Calculated properties

DFT (r2SCAN) run on NiHoSrH5 (P2_13, no. 198) finished: ρ_calc = 5.43 g/cm^3, signed distance to the hull of all other phases (positive above) = 30 meV per atom
DFT (r2SCAN) run on Si8C7 (C222, no. 21) finished: ρ_calc = 3.09 g/cm^3, E_coh = 6.26 eV/atom
DFT (r2SCAN) run on Mo2W2Ta2C3N3 (Imm2, no. 44) finished: ρ_calc = 13.22 g/cm^3, signed distance to the hull of all other phases (positive above) = 13 meV per atom, E_coh = 7.32 eV/atom, density of states at the Fermi energy = 0.12 per eV per atom
DFT (r2SCAN) run on BaAu2SnTe4 (C2221) finished: ρ_calc = 6.87 g/cm^3, signed distance to the hull of all other phases (positive above) = -11 meV per atom, E_coh = 3.30 eV/atom
r²SCAN+rVV10 run on Ga2ZnTe2Se2 (C2, no. 5) finished: ρ_calc = 5.43 g/cm^3, signed distance to the hull of all other phases (positive above) = 20 meV per atom, E_coh = 3.18 eV/atom
r²SCAN+rVV10 run on GaInAsP (R3m, no. 160) finished: ρ_calc = 5.02 g/cm^3, signed distance to the hull of all other phases (positive above) = 88 meV per atom, E_coh = 3.42 eV/atom
DFT (r2SCAN) run on ReRh3Be16Al4 (P-43m) finished: ρ_calc = 5.42 g/cm^3, signed distance to the hull of all other phases (positive above) = 3 meV per atom, E_coh = 4.62 eV/atom, density of states at the Fermi energy = 0.24 per eV per atom
r²SCAN+rVV10 run on ZrIn3Na2Te6 (R-3m, no. 166) finished: ρ_calc = 5.92 g/cm^3, signed distance to the hull of all other phases (positive above) = 47 meV per atom, E_coh = 3.34 eV/atom, density of states at the Fermi energy = 0.29 per eV per atom
DFT (r2SCAN) run on Al8Sc3Ge (C2/m, no. 12) finished: ρ_calc = 3.44 g/cm^3, signed distance to the hull of all other phases (positive above) = 30 meV per atom, E_coh = 4.18 eV/atom, density of states at the Fermi energy = 0.34 per eV per atom
DFT (r2SCAN) run on BaBO3 (Pnma, no. 62) finished: ρ_calc = 4.11 g/cm^3, signed distance to the hull of all other phases (positive above) = 122 meV per atom, E_coh = 5.91 eV/atom
r²SCAN+rVV10 run on Nb2Ti (P2_1/m, no. 11) finished: ρ_calc = 7.38 g/cm^3, signed distance to the hull of all other phases (positive above) = 26 meV per atom, E_coh = 6.13 eV/atom, density of states at the Fermi energy = 1.28 per eV per atom
DFT (r2SCAN) run on GaGeSiP (R3m, no. 160) finished: ρ_calc = 4.03 g/cm^3, E_coh = 3.94 eV/atom